Calculated properties

compound, system, functional, remark, result
"Ru(0001), with a full layer of H in fcc hollows", "C atom (bonded to 2 F, and to 2 Ru of the surface) of intact adsorbed CF2, coverage 0.99 per nm²", r²SCAN+rVV10, "at best metastable, as a reacted form is lower; a bond of the surface opens", minimum bond distance r_min(C–F) 1.35 Å; d_max(C–F) 1.37 Å; min. C-Ru bond length (to surface) 2.05 Å; d_max(C–Ru_surf) 2.08 Å; vertical distance above the highest heavy atom of the adsorbate-free surface 1.8 Å
polar orthorhombic (Pca21) Hf0.5Zr0.5O2 with Ca on 6.25% of the cation sites and compensating vacancies on 3.12% of the O sites, "clamped to the polar phase's (001) plane at 0% biaxial strain, in its own lowest orientation, one quasi-random Hf15Zr15Ca2O62 cell", GGA-PBEsol, not checked against measurements, shortest lattice parameter of the pseudocubic cell 5.039 Å; middle pseudocubic lattice parameter 5.097 Å; pseudocubic long-axis length 5.249 Å
gas-phase dissociative electron attachment e⁻ + SnCl3(NHMe) → SnCl2(NHMe) + Cl⁻, -, CCSD(T)//ωB97X-D3(BJ), not checked against measurements, thermochemical threshold at 0 K 0.06 eV
SiH4 adsorbed on Si-terminated NbSi2(10-12) precovered with 16.9 Nb per nm², 1.53 nm² of surface per periodic cell, optB88-vdW//rev-vdW-DF2, the same calculation in rev-vdW-DF2 missed its lab check on clean surfaces; the surface itself rearranges; the layer rearranges into a lower form than its reference; an adsorbed state may be short-lived; it may split as it lands; the layer is metastable, ΔE_ads (negative for stable adsorption) -2.19 eV
"hydroxylated bixbyite Y2O3(111), with 3.1 bridging OH per nm²", "band of the symmetric Mo-O stretch of O bonded to Mo and Y (one mode per cell) at the reacting site after the step O-H* + MoO2Cl2 → O-MoO2Cl* + HCl, 1.9 nm² cell", rev-vdW-DF2, such values missed their lab check in r2SCAN+rVV10; the product may have lower forms, harmonic normal-mode frequency 938 cm^-1
sapphire (Al2O3), "pair made of a Ca substitutional on Al and a Si substitutional on Al, charge +2, spin 1, about C1 symmetry, nucleus: Si with 6 O at 1.80 to 1.84 Å, part of the defect, 5.28 Å from the atom with the most spin", r²SCAN on HSE06 geometries, -, net spin within the atom's Voronoi cell 0.000 electrons
amorphous InGaZnO4 with 6.9 OH per nm², "band of the O-H stretch of OH bonded to Ga and In (one mode per cell) at the reacting site after the step O-H* + O-SiH2(NEt2)* → (O)2SiH2* + HNEt2 (earlier: SiH2(NEt2)2 binds at O-H and loses NEt2 as HNEt2), 1.2 nm² cell", rev-vdW-DF2, "such values missed their lab check in r2SCAN+rVV10; one small patch, and a learned potential made the glass; the product may have lower forms", harmonic normal-mode frequency 3635 cm^-1
MoCl5 adsorbed on a free monolayer of h-BN, "coverage 0.74 per nm², intact", r²SCAN+rVV10, -, surface distortion energy 0.01 eV; deformation energy of the adsorbate 0.06 eV; adsorbate-surface interaction energy E_int at the adsorbed geometry -0.57 eV; adsorption energy contribution from nonlocal vdW correlation -0.36 eV; zero-point energy change upon adsorption (ΔZPE) 0.02 eV; highest harmonic ν̃ of the adsorbate 464 cm^-1
"Cd-doped 4H-SiC (P6₃mc, 3.0×10²¹ cm⁻³, 6.25% of Si sites substituted)", "neutral dopant in a periodic supercell, hexagonal site with 4 C neighbors, undoped r2SCAN lattice parameters, 3m site symmetry, without SOC", HSE06 on r²SCAN geometries, "not checked against measurements; another form is close in energy, and other methods may prefer it; one dopant per cell can't show mixed charge states", number of free charge carriers in the host bands per impurity atom 0.00
"fluorinated monoclinic HfO2(001), with 7.6 bridging F per nm²", "O atom (bonded to C, and to Hf of the surface) of intact adsorbed acetic acid, coverage 0.95 per nm²", HSE06 ΔSCF on r²SCAN+rVV10 geometries, "its lab check passed, but had no case like this; one of several forms of this termination; the surface is metastable, as it has a lower form", BE(O 1s) relative to E_vac of the surface prior to adsorption (single-line experimental calibration) 538.43 eV; ΔE_B(O 1s) relative to the substrate line 1.95 eV
amorphous ternary oxide containing indium and gallium in a mole ratio of 1 to 2, "O atom (bonded to 1 In and 2 Ga; 3.29 Å from the defect) at interstitial H (charge -1; as H on metal; nearest metals Ga at 1.7 Å, In at 2.1 Å, Ga at 2.5 Å, Ga at 3.1 Å and Ga at 3.4 Å)", r²SCAN, such values missed their lab check; a learned potential made the glass; usually not the lowest form at this charge, ¹⁷O quadrupole coupling constant (C_Q) 2.94 MHz; electric field gradient asymmetry parameter 0.11
Ni(CH2CHCH2)Cp adsorbed on Al/Ni-terminated NiAl(110) precovered with 12.8 Al per nm², 0.94 nm² of surface per periodic cell, rev-vdW-DF2, this method missed its lab check on clean surfaces; it binds differently on the clean surface, change in adsorption energy relative to the clean surface (positive = weaker binding) -1.35 eV